Task: estimate the collision-limit rate theory on PW6B95-D3(BJ)//ωB97X-D3(BJ) result for the gas-phase protolysis Co(tmeda)Cl2 + HN(CH3)2 → Co(N(CH3)2)(tmeda)Cl + HCl (tmeda: tetramethylethylenediamine) (remark: the same calculation in ωB97M-V missed its lab check on rates; no saddle was found, and the real rate may be far lower).
Answer: upper-bound log₁₀[k∞(100 °C)/(cm³ molec⁻¹ s⁻¹)] -29.1, upper-bound log₁₀[k∞(200 °C)/(cm³ molec⁻¹ s⁻¹)] -25.2, upper-bound log₁₀[k∞(300 °C)/(cm³ molec⁻¹ s⁻¹)] -22.6 and upper-bound log₁₀[k∞(400 °C)/(cm³ molec⁻¹ s⁻¹)] -20.8

Task: estimate the collision-limit rate theory on PBE0-D3(BJ)//ωB97X-D3(BJ) result for the gas-phase protolysis CoCl2 + (CH3)2NNH2 → Co(CH3N(CH3)NH)Cl + HCl (remark: the same calculation in ωB97M-V missed its lab check on rates; no saddle was found, and the real rate may be far lower; the pair may be trapped as a complex).
Answer: upper-bound log₁₀[k∞(100 °C)/(cm³ molec⁻¹ s⁻¹)] -17.9, upper-bound log₁₀[k∞(200 °C)/(cm³ molec⁻¹ s⁻¹)] -16.1, upper-bound log₁₀[k∞(300 °C)/(cm³ molec⁻¹ s⁻¹)] -14.8 and upper-bound log₁₀[k∞(400 °C)/(cm³ molec⁻¹ s⁻¹)] -13.9